DFT results

compound	symmetry	case	theory	distance from Be to P (the 4 nearest P) [Å]	stretching force constant between Be and P (the 4 nearest P) [eV/Å²]
zinc-blende indium phosphide	F4̄3m	Be incorporated on the In sublattice (Be_In), defect charge of -1	DFT-PBEsol	2.25	3.1